First-principles data

Q: What does r2SCAN give for Al2O3/GaN(0001) interface with a nearby nitrogen vacancy (6.1 Å into the GaN from interface 2, the N face, (000-1), of GaN against Al2O3, at a site bonded to 4 Ga) (remark: one site in one model; one charge is only metastable; the same calculation in HSE06 missed its lab check)?
A: The ε(+2/+1) − E_VBM, GaN is -0.04 eV, the ε(+1/0) − E_VBM, GaN is 2.37 eV and the ε(0/-1) − E_VBM, GaN is 2.54 eV.

Task: estimate the HSE06 result for an N dangling bond (backed by three Ga) near the interface of SiO2 on the polar faces of GaN (1.0 Å into the GaN from interface 2, the N face, (000-1), of GaN against SiO2) (remark: one site in one model; this method failed its lab check on Si and SiC).
Answer: ε(0/-1) − E_VBM, GaN 1.68 eV

Q: What does TASK give for an N vacancy near the interface of pseudomorphic Al0.25Ga0.75N on GaN(0001) (4.2 Å into the GaN from interface 1, the Ga face, (0001), of GaN against Al0.25Ga0.75N, at a site bonded to 4 Ga) (remark: one site in one model; a metastable level in HSE06; the same calculation in HSE06 missed its lab check)?
A: The ε(+3/+2) − E_VBM, GaN is 0.06 eV.

Task: estimate the TASK result for interstitial H near the Si3N4/GaN interfaces on both polar faces (0.9 Å into the amorphous Si3N4 from interface 2, the N face, (000-1), of GaN against Si3N4, bonded to 1 N at charge +1, bonded to 1 Si at charge -1) (remark: one site in one model; the same calculation in HSE06 missed its lab check).
Answer: ε(+1/-1) − E_VBM, GaN 2.68 eV